Within r2SCAN, Ag2 O4 W1 (space group Cc, No. 9) is found to have a net magnetic moment of 0.00 μB per atom.

Within r²SCAN+rVV10, Al1 Au1 Li2 P2 (space group Ibam, No. 72) is found to have a lowest optical vibration at Γ of -23 cm⁻¹ and a highest vibration at Γ, with the longitudinal shift of 454 cm⁻¹.